Crystal  Space group  Case  Functional  Remark  Surface energy γ [J/m^2]
(010) MgIrP surface  P2₁/c, monoclinic  10.3 Å thick film  hybrid DFT (HSE06)  doubtful: it includes the strain energy of another functional's geometry  1.5
(100) HfAsP surface  P4/nmm, tetragonal  3.6 Å thick film  r2SCAN+SOC  doubtful: it includes the strain energy of another functional's geometry  0.8
(112̄0) CrIr₂Pd surface  R3̄m, rhombohedral  6.7 Å thick film  PET-OMat-S (machine-learned potential)  -  2.4
Ti2VMoC4  R3m  (11-20) surface, 7.5 Å film  DFT (r2SCAN)  -  3.2
(010) CsRbPdSe₂ surface  Imm2, orthorhombic  19.0 Å thick film  TM  doubtful: it includes the strain energy of another functional's geometry  0.4
(100) Cu₅Zn₂Al surface  I4/mmm, tetragonal  5.6 Å thick film  PET-MAD-S 1.6 (machine-learned potential)  -  1.6
(101̄0) YbZnSn surface  P6₃mc, hexagonal  15.9 Å thick film  DFT-PBEsol  -  1.3
CdHg4Se2Te3  I-4m2  (100) surface, 4.5 Å film  r2SCAN+D4  doubtful: it includes the strain energy of another functional's geometry  0.2